1. SrPtCu4 in P-6m2: HSE06 D(E) averaged from about 0.2 eV below to about 0.2 eV above E$_F$ 0.254 states/eV per atom
2. Al$_2$AsSb in Pmn2$_1$: PET-OMAD-S (machine-learned potential) Voigt–Reuss–Hill shear modulus 30.45 GPa, aggregate Young's modulus Y (VRH) 77.72 GPa, ν$_H$ 0.276, empirical-model Hv 4.597 GPa, longitudinal acoustic velocity (polycrystalline average) 4.944 km s⁻¹, speed of sound (shear waves, polycrystal) 2.748 km s⁻¹